Computed values

formula	system	method	remark	result
substitutional B atom in the topmost atomic layer of the stepped Rh(211) surface	optimized geometry has B off its nominal site	RPBE on rescaled rev-vdW-DF2 geometries	the same calculation in rev-vdW-DF2 missed its lab check on pure metals	substitutional incorporation energy (B source: gaseous BH₃ minus 3/2 H₂, Rh sink: crystalline Rh) -1.43 eV; segregation energy ΔE_seg referenced to a like site 4.5 Å beneath the surface (negative values favour this site) -1.66 eV
Br in place of one Zr atom 4.3 Å below the Si-terminated ZrSi2(021) surface	axes c < a < b, Br relaxes off the site	r2SCAN+rVV10 on rescaled rev-vdW-DF2 geometries	the same calculation in rev-vdW-DF2 missed its lab check on pure metals; metastable, as a structure with a displaced host atom lies lower	energy to replace one zirconium atom with bromine, referred to gaseous HBr less half a molecule of H₂ and to solid zirconium 6.64 eV
Mg in place of one W atom 3.1 Å below the W(100) surface	-	rev-vdW-DF2	this method missed its lab check on pure metals	reaction energy ΔE for host + Mg(s) → Mg-substituted host + W(s) 1.19 eV; segregation energy ΔE_seg referenced to a like site 4.6 Å beneath the surface (negative values favour this site) -0.46 eV
single Mn_Mo defect on a site 2.3 Å under the stepped (321) surface of Mo	-	RPBE on rescaled rev-vdW-DF2 geometries	the same calculation in rev-vdW-DF2 missed its lab check on pure metals	substitution energy relative to an isolated Mn atom and bulk Mo -2.80 eV
F in place of one Cu atom in the top plane of the Cu(100) surface	F relaxes off the site	RPBE on rescaled rev-vdW-DF2 geometries	the same calculation in rev-vdW-DF2 missed its lab check on pure metals	energy to replace one copper atom with fluorine, referred to gaseous HF less half a molecule of H₂ and to solid copper 0.11 eV; segregation energy ΔE_seg referenced to a like site 5.4 Å beneath the surface (negative values favour this site) -1.99 eV
one Sn atom filling a single Al vacancy 4.2 Å beneath the Al/Ni-terminated (110) facet of NiAl	-	r2SCAN+rVV10 on rescaled rev-vdW-DF2 geometries	the same calculation in rev-vdW-DF2 missed its lab check on pure metals	substitutional defect formation energy with chemical potentials from solid α-Sn and solid Al 1.69 eV
Ir at an Ti site in a-Ti₃₅Al₁₅N₅₀	averaged over sites	PBEsol on r2SCAN geometries	not checked against measurements; a learned potential made the glass	E_sub (vs. bulk Ir and bulk Ti) 3.60 eV
Al/Co-terminated CoAl(110) with one outermost Al atom replaced by W	-	RPBE on rescaled rev-vdW-DF2 geometries	the same calculation in rev-vdW-DF2 missed its lab check on pure metals	reaction energy ΔE for host + W(s) → W-substituted host + Al(s) 1.53 eV; segregation energy ΔE_seg referenced to a like site 4.1 Å beneath the surface (negative values favour this site) 0.05 eV
single Mn_Ir defect on a site 0.7 Å under the stepped (211) surface of Ir	-	RPBE on rescaled rev-vdW-DF2 geometries	the same calculation in rev-vdW-DF2 missed its lab check on pure metals	substitution energy relative to an isolated Mn atom and bulk Ir -4.04 eV; segregation energy ΔE_seg referenced to a like site 4.6 Å beneath the surface (negative values favour this site) -0.18 eV
carbon replacing one silicon atom in the topmost atomic plane of the nickel/silicon-terminated (111) surface of NiSi	axis convention b < a < c, C relaxes away from the substitutional site	r2SCAN+rVV10 on rescaled rev-vdW-DF2 geometries	the same calculation in rev-vdW-DF2 missed its lab check on pure metals	substitution energy of C for Si (C referenced to gas-phase CH₄ minus 2 H₂, Si to solid Si) 3.58 eV; segregation energy ΔE_seg referenced to a like site 4.9 Å beneath the surface (negative values favour this site) -0.93 eV
substitutional Ag on one Si site 0.6 Å below the Si-terminated C54-TiSi₂(111) surface	cell edges a₀ < b₀ < c₀	RPBE on rescaled rev-vdW-DF2 geometries	the same calculation in rev-vdW-DF2 missed its lab check on pure metals; the clean surface is partly reconstructed; metastable, as a structure with a displaced host atom lies lower	reaction energy ΔE for host + Ag(s) → Ag-substituted host + Si(s) 0.87 eV; segregation energy ΔE_seg referenced to a like site 4.4 Å beneath the surface (negative values favour this site) -1.07 eV
Si-terminated Mo₃Si(110) with one Mo atom 2.4 Å below the surface replaced by P	-	RPBE on rescaled rev-vdW-DF2 geometries	the same calculation in rev-vdW-DF2 missed its lab check on pure metals	substitutional incorporation energy (P source: gaseous PH₃ minus 3/2 H₂, Mo sink: crystalline Mo) 1.11 eV; segregation energy ΔE_seg referenced to a like site 4.1 Å beneath the surface (negative values favour this site) -0.02 eV
single Mg_Al defect 4.0 Å beneath the Al-terminated Al₃Ti(110) surface	-	BEEF-vdW on rescaled rev-vdW-DF2 geometries	the same calculation in rev-vdW-DF2 missed its lab check on pure metals	reaction energy ΔE for host + Mg(s) → Mg-substituted host + Al(s) 1.05 eV
S in place of one Ta atom 4.6 Å below the Ta(110) surface	-	RPBE on rescaled rev-vdW-DF2 geometries	the same calculation in rev-vdW-DF2 missed its lab check on pure metals	substitution energy of S for Ta (S referenced to gas-phase H₂S minus H₂, Ta to solid Ta) 0.68 eV
Ge_Sc defect 0.2 Å beneath the Al/Sc-terminated (111) surface of Al₃Sc	-	rev-vdW-DF2	this method missed its lab check on pure metals	reaction energy ΔE for host + Ge(s) → Ge-substituted host + Sc(s) 1.93 eV; segregation energy ΔE_seg referenced to a like site 4.9 Å beneath the surface (negative values favour this site) -1.04 eV
chlorine replacing one silicon atom in the topmost atomic plane of the cobalt/silicon-terminated (100) surface of CoSi	optimized geometry has Cl off its nominal site	rev-vdW-DF2	this method missed its lab check on pure metals; the clean slab may be magnetic	energy to replace one silicon atom with chlorine, referred to gaseous HCl less half a molecule of H₂ and to solid silicon 0.39 eV
single O dopant replacing a host atom 3.9 Å under the Pd(100) surface	optimized geometry has O off its nominal site	BEEF-vdW on rescaled rev-vdW-DF2 geometries	the same calculation in rev-vdW-DF2 missed its lab check on pure metals	substitution energy of O for Pd (O referenced to gas-phase H₂O minus H₂, Pd to solid Pd) 3.29 eV
Hf in place of one Ru atom 3.9 Å below the stepped Ru(10-15) surface	-	RPBE on rescaled rev-vdW-DF2 geometries	the same calculation in rev-vdW-DF2 missed its lab check on pure metals	reaction energy ΔE for host + Hf(s) → Hf-substituted host + Ru(s) -0.86 eV
single As-for-W substitution 3.1 Å under the terminating Si plane of tetragonal WSi₂(112)	optimized geometry has As off its nominal site	RPBE on rescaled rev-vdW-DF2 geometries	the same calculation in rev-vdW-DF2 missed its lab check on pure metals; metastable, as a structure with a displaced host atom lies lower	substitutional incorporation energy (As source: gaseous AsH₃ minus 3/2 H₂, W sink: crystalline W) 3.20 eV; segregation energy ΔE_seg referenced to a like site 5.1 Å beneath the surface (negative values favour this site) -0.69 eV
one Br atom filling a single Al vacancy 2.2 Å beneath the Al/Rh-terminated (110) facet of RhAl	-	BEEF-vdW on rescaled rev-vdW-DF2 geometries	the same calculation in rev-vdW-DF2 missed its lab check on pure metals	energy to replace one aluminum atom with bromine, referred to gaseous HBr less half a molecule of H₂ and to solid aluminum 5.59 eV; segregation energy ΔE_seg referenced to a like site 4.3 Å beneath the surface (negative values favour this site) -0.49 eV
single Ta_Al defect 5.3 Å beneath the Al-terminated Al₃Ta(110) surface	-	BEEF-vdW on rescaled rev-vdW-DF2 geometries	the same calculation in rev-vdW-DF2 missed its lab check on pure metals	reaction energy ΔE for host + Ta(s) → Ta-substituted host + Al(s) 1.39 eV
Si/Ti-terminated Ti₅Si₃(0001) with one outermost Si atom replaced by O	-	rev-vdW-DF2	this method missed its lab check on pure metals; metastable, as the impurity lies lower away from the site	substitution energy of O for Si (O referenced to gas-phase H₂O minus H₂, Si to solid Si) -1.32 eV; segregation energy ΔE_seg referenced to a like site 5.1 Å beneath the surface (negative values favour this site) -2.56 eV
single Ta_Si defect 0.4 Å beneath the Si-terminated TaSi₂(10-12) surface	-	rev-vdW-DF2	this method missed its lab check on pure metals	reaction energy ΔE for host + Ta(s) → Ta-substituted host + Si(s) 1.97 eV; segregation energy ΔE_seg referenced to a like site 4.2 Å beneath the surface (negative values favour this site) 0.16 eV
F_Ir defect 4.4 Å beneath the Al/Ir-terminated (110) surface of IrAl	-	BEEF-vdW on rescaled rev-vdW-DF2 geometries	the same calculation in rev-vdW-DF2 missed its lab check on pure metals	energy to replace one iridium atom with fluorine, referred to gaseous HF less half a molecule of H₂ and to solid iridium 2.88 eV